With DFT (PBEsol), we obtain for rock-salt HfC (Fm-3m) (remark: without LO-TO splitting) a maximum zone-center phonon frequency (no LO-TO splitting) of 455 cm⁻¹.
With optB88-vdW, we obtain for corundum (aluminum(III) oxide) (-3.6% biaxial strain in the (0001) plane) a hole effective mass mh* harmonically averaged over directions of 1.208 m_0, a strain energy of 39.80 meV per atom and a half-trace of the in-plane stress tensor (compression negative) of -21.17 GPa.
With SevenNet-l3i5 (machine-learned potential), we obtain for Sr2ZnBi2 (Ibam) (-1.2% uniaxial strain along [001]) a strain energy of 0.500 meV per atom and a uniaxial stress (+ tensile, − compressive) of -0.394 GPa.
With DFT (PBE), we obtain for yttrium orthochromite (YCrO3) (Pnma) (+1.2% shear strain between [100] and [001]) (remark: not the ground state) a magnetization M of 0.60 μB per atom.
Calculations on KLaTi2O6 (Amm2) with DFT (PBE) (remark: without LO-TO splitting) yield a maximum zone-center phonon frequency (no LO-TO splitting) of 710 cm⁻¹.
With SevenNet-l3i5 (machine-learned potential), we obtain for Sr2TiNbO6 (P4/mmm) an atomic volume of 13.0 A^3/atom.
Calculations on Ag5AsBr2 (R-3m) (at 1 GPa) with DFT (PBEsol) yield a density of states within about 0.2 eV of the Fermi energy of 0.221 states/eV per atom.
Calculations on MoFeSn (P6_3/mmc) (-1% biaxial strain in the (0001) plane) with DFT (PBEsol) yield a lattice parameter along the a axis of 4.418 angstrom, a lattice parameter c of 5.358 angstrom, a calculated density of 9.917 g/cm3, a nearest-neighbor distance averaged over all atoms of 2.594 angstrom, a minimum distance from Mo to its nearest neighbors of 2.679 angstrom and a longest center-to-vertex distance in the Mo coordination polyhedron of 2.881 angstrom.
With SevenNet-l3i5 (machine-learned potential), we obtain for HfTaNbN3 (I4mm) (remark: doubtful: it relaxed to a cell whose proportions differ from the given one's by over 8%; without LO-TO splitting) a maximum zone-center phonon frequency (no LO-TO splitting) of 566 cm⁻¹.
Calculations on LuAl3O6 (R3) (+1.6% uniaxial strain along [1-100]) with DFT (PBE) (remark: doubtful) yield a hole effective mass mh* harmonically averaged over directions of 2.396 m_0.
Calculations on Mg3Al2S6 (R3) with HSE06@PBE yield a computed electronic band gap of 4.09 eV.
With DFT (r2SCAN), we obtain for CsLiI2 (P-3m1) (remark: doubtful) a hole effective mass mh* harmonically averaged over directions of 1.076 m_0.
Calculations on B5P3Sb2 (R3m) with WC yield a formation enthalpy of 0.02 eV atom⁻¹.
With PET-OMat-S (machine-learned potential), we obtain for VHI (P6_3/mmc) an atomic volume of 23.4 A^3/atom.
Calculations on ordered Mg0.5Zn0.5S0.625Se0.375 (R3m) with DFT (PBE) (remark: doubtful: it includes the strain energy of another functional's geometry) yield a formation enthalpy of -1.00 eV atom⁻¹.
Calculations on GeMgO2 (P2_1/m) with PW91 (remark: doubtful) yield a conduction-band effective mass of 0.85 m_0.